First-principles data

Calculations on Mg3ZnSe4 (I-42m) with DFT-LDA yield a hole mass (harmonic mean over directions) of 0.410 m_e.